Simulation summary

H5AsCl2 (Imm2, #44) / HSE06+D3(BJ) (remark: without LO-TO splitting) / highest zone-center phonon 2231 cm-1
Au3Hg2In3Se8 (P-4) / DFT-r2SCAN / theoretical band gap 0.0 eV
Co4RuNiAl2 (Cmmm, #65) / DFT-PBEsol / formation energy -0.2 eV/atom
Sr12Ag2TlIn (Cmmm, #65) / MACE-MPA-0 (machine-learned potential) (remark: without LO-TO splitting) / highest zone-center phonon 107 cm-1
InGa2Al2P5 (C222, #21) / DFT-r2SCAN / electron effective mass 0.37 m_e
PtS2Cl6 (P-1, #2), under 1 GPa pressure / r2SCAN+rVV10 (remark: doubtful) / electron effective mass 0.76 m_e
MnZn12 (Im-3, #204) / DFT (LDA) / magnetic moment 0.2 μB/atom
Li8SnPbO8 (Amm2, #38) / DFT-r2SCAN / electron effective mass 0.60 m_e
MnAu4CuGa2 (P4/mmm, #123) / PET-OMat-S (machine-learned potential) (remark: not the ground state) / volume 16 Å³/atom
WPt5 (P4/mmm, #123), constrained to the CrPt5 lattice / DFT-r2SCAN (remark: doubtful: the average over energy may be far from the value at the Fermi level itself, and can even change the other way) / density of states within about 0.2 eV of the Fermi level 1.153 states/eV per atom
MoSbF6 (P-3, #147) / r2SCANh (remark: not the ground state; doubtful: it includes the strain energy of another functional's geometry) / energy relative to the R-3 order 35.61 meV/atom
Ag7Ga2 (P-3m1) / DFT-r2SCAN / density of states within about 0.2 eV of the Fermi level 0.264 states/eV per atom